Simulation summary

With HISS, we obtain for MnCa2I6 [R-3, no. 148] a theoretical bandgap energy of 4.68 eV.

Calculations on the (100) surface of NbW2 [Cmmm] (9.5 Å film) with r2SCAN yield a workfunction of 4.21 eV.

With rev-vdW-DF2, we obtain for a silver substitutional on gold (Ag_Au) in ZnAuY2 [P4/mmm, no. 123] (1/8 substitution) a density of states N(E) averaged over approximately EF ± 0.4 eV of 0.765 states/eV per atom.

With r2SCAN, we obtain for a (110)-oriented Ru4Zr5Hf surface [P4/mmm, no. 123] (film thickness 9.1 Å) a theoretical bandgap energy of 0.00 eV.

With r2SCAN, we obtain for a (11-20)-oriented SnGeSeTe surface [R3m, no. 160] (film thickness 4.2 Å) an electron affinity (EA) of 3.85 eV.

Calculations on the (001) surface of FeCo4Ni7 [P-1] (6.0 Å film) with PBEsol yield a net magnetic moment μ of 1.22 μB/atom.

Calculations on MnVB6 [Cm] with r2SCAN yield a density of states N(E) averaged over approximately EF ± 0.4 eV of 0.241 states/eV per atom, a spin polarization near the Fermi level of 24.51 %, an arithmetic mean of the Voigt and Reuss shear moduli of 211.0 GPa, an aggregate Young's modulus Y (VRH) of 496.3 GPa, a highest spin moment of any atom of 1.464 Bohr magnetons and an alloy formation enthalpy from the C2/m parent compounds VB3 and MnB3 of 18.42 meV atom⁻¹.

With r2SCAN, we obtain for a neutral nickel-site vacancy (V_Ni) in Ni2LaGeN [C2/c, no. 15] (30-atom cell, μi = μi(pure element)) a ΔEf of 1.34 eV.

Calculations on a nitrogen substitutional on carbon (N_C) in Al2Ta3C [P4_132, no. 213] (1/4 substitution) with LDA (remark: doubtful) yield a substitution energy of -2.21 eV.

Calculations on Zn5CdMgO7 [R3m, no. 160] with BEEF-vdW yield a theoretical largest spacing between adjacent energy levels near the Fermi level of 0.708 eV and a theoretical E_LUMO − E_HOMO of 0.708 eV.

With r2SCAN, we obtain for a neutral titanium-site vacancy (V_Ti) (site 5 of 5) in NbTi5C2N4 [P3m1, no. 156] (48-atom cell, μi = μi(pure element)) a ΔEf of 5.92 eV.

Calculations on a gold substitutional on mercury (Au_Hg) in HgLiCsTe2 [I-4m2, no. 119] (1/5 substitution) with LDA (remark: doubtful: it includes the strain energy of another functional's geometry) yield a substitution energy of 0.81 eV.

Calculations on Mn4SiGe3 [R3, no. 146] with HSE06 yield a density of states N(E) averaged over approximately EF ± 0.4 eV of 0.318 states/eV per atom, a spin polarization near the Fermi level of -21.68 % and a highest spin moment of any atom of 2.907 Bohr magnetons.

Calculations on a (110)-oriented In3Cu surface [P2_1/m, no. 11] (film thickness 7.1 Å) with r2SCAN yield a workfunction of 4.01 eV.

Calculations on a neutral In vacancy in Ti2InN [R3m] (28-atom cell) with SOGGA yield a density of states N(E) averaged over approximately EF ± 0.4 eV of 0.636 states/eV per atom.

With r2SCAN, we obtain for a (101)-oriented Al3PtRu2 surface [P4/mmm, no. 123] (film thickness 11.4 Å) a workfunction of 3.90 eV.

Calculations on Ca substituting for Mg (10-fold site) in BaMg8Al4 [I4/mmm] (1 in 32) with MS-PBEl yield a density of states N(E) averaged over approximately EF ± 0.4 eV of 0.397 states/eV per atom.

Calculations on a neutral Na interstitial in NaBa2Ni3O6 [Fmmm] (24-atom cell, from the pure elements) with r2SCAN yield a ΔEf of 0.24 eV.

Calculations on Mg2Ir5ZnB2 [P4/mbm] with BEEF-vdW (remark: doubtful) yield a density of states N(E) averaged over approximately EF ± 0.4 eV of 0.367 states/eV per atom.

Calculations on an antimony substitutional on tellurium (Sb_Te) in RbCsTe [P4/nmm, no. 129] (1/8 substitution) with r2SCAN (remark: doubtful: the run may have ended in a false, metastable or unconverged electronic or spin state) yield a substitution energy of 2.72 eV.

With r2SCAN, we obtain for a two-dimensional structure of ZrBrCl [R3m, no. 160] (layer count 2) (remark: doubtful) an electron affinity (EA) of 3.39 eV.

Calculations on a (010)-oriented Sc2NO surface [C2/c, no. 15] (film thickness 12.5 Å) with HSE06 (remark: doubtful: it includes the strain energy of another functional's geometry) yield a specific surface energy of 2.40 J m-2.

With r2SCAN+rVV10, we obtain for a (110)-oriented SnCoIrSc surface [F-43m, no. 216] (film thickness 4.4 Å) (remark: doubtful: it includes the strain energy of another functional's geometry) a specific surface energy of 1.76 J m-2.

Calculations on a cadmium substitutional on magnesium (Cd_Mg) in ZnPdMgBa [R3m, no. 160] (1/8 substitution) with r2SCAN yield a unit cell dimension a of 4.645 angstrom, a unit cell dimension c of 17.01 angstrom, a mean dopant–neighbour distance over the 6 closest atoms of 2.737 angstrom and a volume change per atom of -0.025 %.